## hematophanite (Pb4Fe3O8Cl)
PBEsol+DMFT results
theoretical band-gap energy: 1.33 eV

## Ba2Pt4Sn3Bi [P-4m2]
LDA results
average DOS within approximately ±0.2 eV of the Fermi level: 0.502 states/eV per atom

## NbCoSi [P-62m]
PBEsol results
cell volume per atom: 13.2 Å³ per atom

## MgLa3Ru [Pm-3m]
r²SCAN-L results
average DOS within approximately ±0.2 eV of the Fermi level: 0.999 states/eV per atom

## Al2NP [Pmma]
rev-vdW-DF2 results
remark: doubtful: the cells may differ in a second way, such as a distortion that only some of them made, so their differences needn't come from the stated change
electron band mass: 0.16 m_0

## Cd2Zn3S3Se2 [R-3m]
HSE06 results
remark: doubtful
theoretical band-gap energy: 0.34 eV

## Pb2CdSnTe4 [R3m]
PET-OMat-S (machine-learned potential) results
C44: 11.14 GPa
polycrystalline Poisson's ratio ν (Hill average): 0.350
aggregate compressional wave velocity VP: 2.439 km/s
transverse acoustic velocity vT in polycrystalline form: 1.170 km/s
elastic-constant Debye temperature TD: 121.9 K

## rutile SnO2 [P42/mnm], -1.5% (100) biaxial strain
HSEsol results
theoretical band-gap energy: 2.98 eV
experiment: unstrained SnO2 (rutile, P42/mnm): band gap = 3.6 eV (direct, low temperature)

## Zr7C3N4 [R-3m]
PBEsol results
average DOS within approximately ±0.4 eV of the Fermi level: 0.268 states/eV per atom

## Ca3PSb [Pmmn]
HSE06+BSE results
median optical excitation energy: 3.266 eV

## BaGe5 [P6/mmm]
r2SCAN results
lowest zone-center optical phonon frequency (negative if imaginary): 39.34 1/cm

## Ag6CdGa [P4/mmm]
PBEsol results
average DOS within approximately ±0.2 eV of the Fermi level: 0.304 states/eV per atom